Crystal, Symmetry, Case, Theory, Remark, Result
Zn2GeTe4, "I-42m, tetragonal", -, r2SCAN+SOC, -, hole mass (harmonic mean over directions) 0.276 m_e
tungsten diboride, "R-3m, rhombohedral", "neutral B interstitial, B-rich environment, 36 atoms per supercell", hybrid DFT (HSE06), doubtful: it includes the strain energy of another functional's geometry, formation energy 1.71 eV
La2PtNiZn4, "Amm2, orthorhombic", -, hybrid DFT (HSE06), -, formation energy -0.60 eV/atom
manganese gallate(010) surface, "C2/m, monoclinic", film thickness 6.0 Å, DFT (PBEsol), not the ground state, ionization potential 4.37 eV